In2TeSe (space group R3m), sheet, 1 layer by r2SCAN+D3(BJ) (remark: doubtful: it includes the strain energy of another functional's geometry) -> ΔE_f -0.48 eV atom⁻¹
SnHfO4 (space group I41/a, No. 88) by PBE -> ΔE_f -2.46 eV atom⁻¹